Calculated properties

- SnMg$_{23}$Ce$_6$ in Fm$\bar{3}$m: r²SCAN absorption of a small sphere in water (400 to 700 nm) 17 μm²/μm³, absorption of a small sphere in water (700 to 1350 nm) 5.0 μm²/μm³
- LaYRhGa in Amm2: r²SCAN absorption of a small sphere in water (400 to 700 nm) 18 μm²/μm³, absorption of a small sphere in water (700 to 1350 nm) 5.5 μm²/μm³